Ru2MoV5C2N2 (space group C2)
functional: r2SCAN
mean distance from Mo to its 3 nearest neighbours: 2.096 Å
mean distance from V to its 3 nearest neighbours: 2.025 Å